Simulation summary

Compound	Space group	Case	Theory	Remark	Formation energy [eV/atom]
Ga6NP4As	P3m1	-	PBEsol	-	-0.28
VAu	P21/m	-	HSE06	doubtful: it includes the strain energy of another functional's geometry	0.00
RuBi4Cl2	I4/m	-	PET-MAD-S 1.6 (machine-learned potential)	doubtful: it includes the strain energy of another functional's geometry	-0.46
Ni3Co3Ga2	Pmmm	-	PBEsol	-	-0.18
AgMnSe2	R3m	-	SevenNet-l3i5 (machine-learned potential)	-	-0.27
Mo5Ru	C2/m	-	MACE-MPA-0 (machine-learned potential)	-	0.26
Sr6As3P	Cm	-	r2SCAN	doubtful: it includes the strain energy of another functional's geometry	-1.30
ZrMoWN3	Imm2	-	PET-OMat-S (machine-learned potential)	-	-0.54
Hf3ZrO2Te2	P3m1	-	rSCAN	doubtful: it includes the strain energy of another functional's geometry	-1.40
Pb2Zn3STe4	R3m	-	PET-MAD-S 1.6 (machine-learned potential)	-	-0.46
ZrAu3S4	P-43m	-	r2SCAN	-	-0.47
LaMnAl	Imma	-	MACE-MPA-0 (machine-learned potential)	-	-0.18
Ag7Sn	Fmmm	-	rMS-RPBEl	-	-0.03
Ti5Ge3Se	P63/mcm	-	r2SCAN	-	-0.79
PbSi8C	R3m	-	LDA	-	0.36
C16H22Br6F2N2Pb	P-1	-	r2SCAN+D3(BJ)	-	-0.36
MgHg2Zn3Te6	P3m1	-	LDA	doubtful: it includes the strain energy of another functional's geometry	-0.27
LiMgSeH	R-3m	-	r2SCAN	-	-0.88
CrMn2Cu	Fm-3m	-	PBEsol	doubtful	0.17
B3AlP3As	Pmm2	-	RPA@r2SCAN	-	-0.31
PbSn2HgSe4	Imma	Imma order with 62% unlike pairs	LDA	doubtful: it includes the strain energy of another functional's geometry	-0.35
CuInSn	F-43m	-	RPA@r2SCAN	-	-0.02
Na2BeGeSb2	P3m1	-	HSE06	-	-0.22
LaNi2GeSb	P4/nmm	-	PET-OMat-S (machine-learned potential)	-	-0.73
Ag2P2Se7	C2/m	-	BEEF-vdW	doubtful: it includes the strain energy of another functional's geometry	0.17
NbCrPt6	P4/mmm	-	MACE-MPA-0 (machine-learned potential)	-	-0.45
ZrSn	Cmcm	-	r2SCAN	-	-0.51
Ga4Al3P3As4	Imm2	-	TM	doubtful: it includes the strain energy of another functional's geometry	-0.37
InGa6As7	R3m	-	PBEsol	-	-0.28
CdHg3STe3	Pmm2	-	r2SCAN	-	-0.29
Bi4SeTe5	Imm2	-	HSE06	doubtful: it includes the strain energy of another functional's geometry	-0.04
Ta3Nb3In2	I4mm	-	MACE-MPA-0 (machine-learned potential)	-	0.02